Computed values

Within PET-MAD-S 1.6 (machine-learned potential), Cs3Na2Cl3IBr (I-4m2) is found to have an E_f of -1.99 eV atom⁻¹. Within r²SCAN, LaLuO3 (Pnma) is found to have an E_f of -3.84 eV atom⁻¹. the Ta-Co-Al compound TaCoAl (P-62m, No. 189) was studied in GGA-PBEsol, where its E_f equals -0.38 eV atom⁻¹. Within SCAN+rVV10, Sc3GaN3As (P3m1, No. 156) is found to have an E_f of -1.19 eV atom⁻¹. Within HSE, MgIr2Sn2 (P4/nmm) is found to have an E_f of -0.21 eV atom⁻¹. Within GGA-PBEsol, LiAgSn2Te2F2 (P-4m2) is found to have an E_f of -1.06 eV atom⁻¹. the Mn-Cu-Al compound MnCu14Al (P4/mmm, No. 123) was studied in r²SCAN, where its E_f equals -0.05 eV atom⁻¹. the molybdenum zirconium tin selenide MoZrSnSe6 (P312, No. 149) was studied in TM (remark: doubtful: it includes the strain energy of another functional's geometry), where its E_f equals -0.66 eV atom⁻¹.